Calculated properties

formula & system & method & remark & result \\
\hline
elementary step CH$_3$OH* → CH$_3$O* + H* on (CH$_3$)$_3$CN-covered Mo(321) with 3.0 preadsorbed (CH$_3$)$_3$CN per nm² & slab area 1.67 × 10⁻¹⁴ cm² per cell & optB88-vdW//rev-vdW-DF2 & the same calculation in rev-vdW-DF2 missed its lab check on clean surfaces' barriers; the layer has a lower arrangement that the search missed; the search may have missed a lower arrangement of the layer; any barrier to entering the layer is left out & TS energy vs. gas-phase reactant -0.57 eV \\
elementary step CH$_3$CH$_2$OH* → CH$_3$CHOH* + H* on PF$_3$-covered Ru(0001) with 2.9 preadsorbed PF$_3$ per nm² & slab area 1.02 × 10⁻¹⁴ cm² per cell & optB88-vdW//rev-vdW-DF2 & the same calculation in rev-vdW-DF2 missed its lab check on clean surfaces' barriers; any barrier to entering the layer is left out & TS energy vs. gas-phase reactant -0.30 eV \\
reaction Ir(MeCp)(cod)* → Ir(MeCp)* + cod* on Ir(111) precovered with 5.0 O per nm² & 1.61 nm² cell, cod: 1,5-cyclooctadiene & RPBE//rev-vdW-DF2 & the barrier may be too high, as the path starts above the reactants' lowest state; DFT didn't follow the whole path & TS energy vs. gas-phase reactant 3.24 eV \\
the reaction RhCl(CO)2* → RhCl(CO)* + CO* on Rh(111) precovered with 11.9 Al per nm² & 1.01 nm² cell & optB88-vdW//rev-vdW-DF2 & the same calculation in rev-vdW-DF2 missed its lab check on clean surfaces' barriers; the search may have missed a lower arrangement of the layer & TS energy vs. gas-phase reactant -3.55 eV; transition-state destabilization relative to the clean surface, both energies referenced to the gas (positive = less stable) -0.29 eV \\
Si$_3$H$_8$* → SiH$_3$SiHSiH$_3$* + H* step on Si-terminated CoSi$_2$(111) at a CO precoverage of 3.6 nm⁻² & slab area 1.12 × 10⁻¹⁴ cm² per cell & r2SCAN+rVV10//rev-vdW-DF2 & the same calculation in rev-vdW-DF2 missed its lab check on clean surfaces' barriers; any barrier to entering the layer is left out & TS energy vs. gas-phase reactant 0.01 eV \\
reaction MoH2Cp2* → MoH2(cyclo[CCHCHCHCH])(Cp)* + H* on Si-terminated tetragonal MoSi2(112) precovered with 6.1 Cl per nm² & slab area 1.65 × 10⁻¹⁴ cm² per cell & r2SCAN+rVV10//rev-vdW-DF2 & the same calculation in rev-vdW-DF2 missed its lab check on clean surfaces' barriers; the surface itself rearranges; the layer rearranges into a higher form than its reference, and a lower one may exist; the search may have missed a lower arrangement of the layer; may include a further rebuilding of the surface & TS energy vs. gas-phase reactant 0.88 eV \\
the reaction WOCl4* → WCl4* + O* on Si-terminated tetragonal WSi2(112) precovered with 12.1 O per nm² & 1.24 nm² cell & rev-vdW-DF2 & this method missed its lab check on clean surfaces' barriers; the barrier may be far too high, as the path may not begin at the reactant's lowest pose; the surface itself rearranges; the layer rearranges into a higher form than its reference, and a lower one may exist; may include a further rebuilding of the surface & TS energy vs. gas-phase reactant 0.84 eV \\